Calculations on PtCu [Pm-3m, no. 221] with PET-OMat-S (machine-learned potential) yield an atomic volume of 13.7 Å³ per atom.